With transition-state theory on optB88-vdW//r2SCAN+rVV10, we obtain for SiH2I2 adsorbed on a full inhibitor layer of (dimethylamino)trimethylsilane (bound by SiMe3(NMe2) + H* → SiC3H9* + C2H7N; 0.7 per nm²) on methylated amorphous SiO2 (a model of SiOCH), with 2.8 Si-CH3 and 1.4 OH per nm² (1.45 nm² cell, gas at 10 Pa) (remark: not checked against measurements; one patch of a glass that a learned potential made; the slab may have a lower form; with estimated vibrations) a base-10 logarithm of the equilibrium fractional coverage of the intact adsorbate at 400 °C, without reactions of -8.5. With DFT-r2SCAN, we obtain for Se_{O} in InGaZnO4 [P2/m, no. 10] (cation-ordered structure, O site coordinated by 1 Ga + 3 In, average distance 2.15 Å, total magnetic moment 1 μB for q = +3 and 0 μB for q = +2, metastable configuration for q = +2) (remark: it has rearranged away from the named sites; one charge is never the lowest (negative U); an unsure charge correction; one vibration describes it poorly; one charge would lose its carrier to a band; such values missed their lab check) an energy of the effective phonon mode at charge +3, 1D configuration coordinate for the +3/+2 transition of 13 meV, a Huang–Rhys S of the final charge state +2 after a vertical transition at the geometry of charge state +3 of 80, an energy of the effective phonon mode at charge +2, 1D configuration coordinate for the +3/+2 transition of 17 meV and a FWHM at 0 K of the luminescence from electron capture by a centre of charge +3 of 0.42 eV. Calculations on atomic O adsorbed on Ru(0001) precovered with 2.0 tmm per nm² (1.02 nm² cell, tmm: trimethylenemethane) with rev-vdW-DF2 yield a net adsorbate charge (Bader partitioning of the electron density) of -0.88 e, a change in work function due to adsorption of 0.05 eV and a harmonic ν_max of the adsorbate of 458 cm^-1. Calculations on B_{i} in monoclinic HfO2 (N↑ − N↓ equivalent to 1 μB at q = +2 and 0 μB at q = +1, higher-lying local minimum at q = +1) with HISS (remark: one charge is never the lowest (negative U); such barriers missed their lab check, and real ones can be far lower) yield an Eb,n (classical, CC diagram, q = +2 before capture) of 0.10 eV and a Marcus barrier for electron capture in charge state +2 of 0.06 eV.